Calculated properties

AlCo in Pm-3m, cubic, fully relaxed (110)[001] shear deformation
functional: DFT (r2SCAN)
remark: run without spin, though a magnetic state lies lower at the highest stress
d_min(Co–Al) at peak stress (neighbor pairs of the unstrained lattice): 2.3 Å
length of the longest original Co–Al bond at the stress maximum: 2.90 Å
d_min(Co–Co) at peak stress (neighbor pairs of the unstrained lattice): 2.78 Å
d_max(Co–Co) at peak stress over the neighbour pairs of the undeformed lattice: 2.97 Å
d_min(Al–Al) at peak stress (neighbor pairs of the unstrained lattice): 2.78 Å
d_max(Al–Al) at peak stress over the neighbour pairs of the undeformed lattice: 2.97 Å